Simulation summary

otherwise H-saturated Si(001)(2×1) containing rebonded SB steps, reaction Cl* + H* → HCl(g) (recombinative desorption) at the two atoms of the upper terrace's last dimer (Ge-Cl and Ge-H), in-plane supercell area 4.73 nm²
functional: HSE06-D3(BJ)//r2SCAN+rVV10 with a CCSD(T) cluster correction
remark: r2SCAN+rVV10 missed its lab check on barriers; no saddle was found
Ea: 2.08 eV